Simulation summary

Crystal & Symmetry & Theory & Atomic volume [Å3/atom] \\
\hline
Ge3Sn8C & P3m1 & DFT-PBEsol & 28 \\